Computed values

Compound	Case	Theory	Remark	ETS(covered) − ETS(clean), both relative to the gas phase [eV]
the reaction Ru(C2H5)Cp(CO)2* → Ru(CH3CH)Cp(CO)2* + H* on Ru(0001) precovered with 5.0 C2H5 per nm²	1.59 nm² cell	rev-vdW-DF2	this method missed its lab check on clean surfaces' barriers; the layer rearranges into a higher form than its reference, and a lower one may exist; the search may have missed a lower arrangement of the layer; it binds differently on the clean surface	1.98
HCHO* → CH₂* + O* on Rh(111) with 2.5 nm⁻² of preadsorbed N,N'-dimethylacetamidinate	1.57 nm² cell, Me-amd: N,N'-dimethylacetamidinate	RPBE//rev-vdW-DF2	the clean surface's cell may differ in width	0.19